DFT results

crystal & system & theory & remark & vacuum-level shift ΔE$_{vac}$ from the unmodified surface, with the slab-interior potential as reference [eV] \\
\hline
β-Si$_{3}$N$_{4}$(0001) (6.0 OH/nm², 6.0 NH/nm²) after F substitution of 2.0 OH/nm² & 1.50 nm² supercell & r2SCAN+rVV10 & the starting surface has a lower form & -0.14 \\